Computed values

[r2SCAN+rVV10] bare Rh(111), surface Rh atom (bonded to 9 Rh, and to C and Si of the adsorbate; 0.3 Å above the adsorbate-free surface's top heavy atom) beside reacted SiMe3Cl (split into C2H6Si (on Rh), CH3 (on Rh) and Cl (on Rh)), coverage 1.01 per nm² (remark: other products may be lower): shortest bond length Rh-Rh = 2.62 Å, longest bond length Rh-Rh = 2.88 Å, bond length Rh-C (to the adsorbate) = 2.12 Å, bond length Rh-Si (to the adsorbate) = 2.36 Å